Computed values

We ran r²SCAN+SOC on the (100) surface of Sc3Pd7 (C2/m) (21.1 Å film) (remark: doubtful: it includes the strain energy of another functional's geometry) and found that its surface energy σ is 1.52 J/m².